## NaBeP (P-6m2), (11-20) surface, 3.7 Å film
DFT (PBEsol) results
ionization potential (IP): 3.5 eV

## MoNi₂Si₃ (Pmc2₁), neutral vacant nickel site (VNi) (next to 3 Mo, 2 Ni and 5 Si), 24-site supercell
DFT (PBEsol) results
DOS near E_F (about ±0.4 eV): 0.294 states/eV per atom